{"formula": "YRh2Zn2", "sg": "P4/mbm", "xc": "HSE06", "theoretical bandgap [eV]": 0.00}
{"formula": "Y3AuAl3Ge2", "sg": "No. 189", "case": "(10-10) facet, 18.1 Å film", "xc": "HSE06", "theoretical bandgap [eV]": 0.00}
{"formula": "Hf2ZrNbN4", "sg": "No. 119", "xc": "r²SCAN", "theoretical bandgap [eV]": 0.00}
{"formula": "Cu2Ag2Al3", "sg": "No. 1", "xc": "HSE06", "theoretical bandgap [eV]": 0.00}
{"formula": "InAu2Sb", "sg": "No. 123", "case": "(110) facet, 5.6 Å film", "xc": "HISS", "theoretical bandgap [eV]": 0.00}
{"formula": "monoclinic magnesium tungsten oxide", "xc": "RS-DDH", "theoretical bandgap [eV]": 5.48, "experiment": "band gap 4.06 eV (wolframite, direct, optical absorption)"}
{"formula": "PdSnF6", "sg": "No. 166", "xc": "evGW0@r2SCAN", "theoretical bandgap [eV]": 4.19}
{"formula": "SiTeS", "sg": "No. 5", "xc": "HSE06+D3(BJ)", "theoretical bandgap [eV]": 1.59}
{"formula": "WMo2CrN4", "sg": "No. 187", "case": "(11-20) facet, 7.0 Å film", "xc": "r²SCAN", "theoretical bandgap [eV]": 0.00}
{"formula": "CaTi2O4", "sg": "No. 63", "xc": "HSE06", "remark": "doubtful", "theoretical bandgap [eV]": 0.60}
{"formula": "Mg3In2Ga", "case": "(010) slab, about 14 Å thick ({110} on the underlying tetragonal axes)", "xc": "HSE06", "theoretical bandgap [eV]": 0.00}
{"formula": "LaPdAs", "sg": "No. 194", "xc": "GGA-PBEsol", "theoretical bandgap [eV]": 0.00}
{"formula": "NaHgPS4", "sg": "No. 82", "case": "(100) facet, 15.9 Å film", "xc": "HSE06", "remark": "doubtful: the cells may differ in a second way, such as a distortion that only some of them made, so their differences needn't come from the stated change", "theoretical bandgap [eV]": 3.30}
{"formula": "Ag2HgSnS2Se2", "sg": "No. 1", "xc": "HSE06", "theoretical bandgap [eV]": 0.75}
{"formula": "MgPtSn", "sg": "P-62m", "xc": "MS-PBEl", "theoretical bandgap [eV]": 0.00}
{"formula": "ScSbSeTe2", "sg": "No. 12", "case": "two-dimensional structure, 2 layers", "xc": "HSE06+D3", "theoretical bandgap [eV]": 1.49}
{"formula": "W2Si3Ge", "sg": "No. 38", "xc": "GGA-PBEsol", "theoretical bandgap [eV]": 0.00}
{"formula": "RhPtGe", "sg": "No. 216", "case": "(110) facet, 10.1 Å film", "xc": "r2SCAN+SOC", "theoretical bandgap [eV]": 0.00}
{"formula": "CaMgAgGa", "sg": "No. 216", "case": "(110) facet, 9.8 Å film", "xc": "r²SCAN", "theoretical bandgap [eV]": 0.00}
{"formula": "CaLa2Ni4Ga2", "sg": "No. 12", "case": "(010) facet, 6.2 Å film", "xc": "HSE06", "theoretical bandgap [eV]": 0.00}
{"formula": "MnFe2Ni", "sg": "No. 166", "case": "(11-20) facet, 3.6 Å film", "xc": "r²SCAN", "theoretical bandgap [eV]": 0.00}
{"formula": "RbNaPb2Sb2", "sg": "No. 8", "xc": "HSE06", "theoretical bandgap [eV]": 0.40}
{"formula": "SrCaAu2Zn2", "sg": "No. 164", "case": "(11-20) facet, 11.3 Å film", "xc": "BEEF-vdW", "theoretical bandgap [eV]": 0.00}
{"formula": "ZrPd2Al5", "sg": "No. 139", "xc": "BEEF-vdW", "theoretical bandgap [eV]": 0.00}
{"formula": "HgGeS", "sg": "No. 156", "case": "(11-20) facet, 8.9 Å film", "xc": "GGA-PBEsol", "theoretical bandgap [eV]": 0.51}
{"formula": "CoCuAl3", "sg": "R3m", "case": "(11-20) surface, 4.1 Å film", "xc": "HSE06", "theoretical bandgap [eV]": 0.00}
{"formula": "CoPt2Ni3", "sg": "No. 156", "xc": "HSE06", "theoretical bandgap [eV]": 0.00}
{"formula": "Ti3VCN3", "sg": "No. 160", "xc": "HSEsol", "theoretical bandgap [eV]": 0.00}
{"formula": "Ni2SnSb", "sg": "No. 187", "case": "(11-20) facet, 9.8 Å film", "xc": "HSE06", "theoretical bandgap [eV]": 0.00}
{"formula": "LaIrRhSnP", "sg": "No. 129", "xc": "HSE06", "theoretical bandgap [eV]": 0.00}
{"formula": "HgBiAs", "sg": "P3m1", "case": "(11-20) surface, 10.2 Å film", "xc": "r²SCAN", "theoretical bandgap [eV]": 0.64}
{"formula": "HfIr8", "sg": "I4/mmm", "case": "(100) surface, 8.2 Å film", "xc": "HSE06", "theoretical bandgap [eV]": 0.00}